DFT results

| formula | symmetry | method | lowest optical phonon at the zone centre (negative if imaginary) [cm⁻¹] |
|---|---|---|---|
| Be4Se3O | P-43m | SevenNet-0 (machine-learned potential) | 61.43 |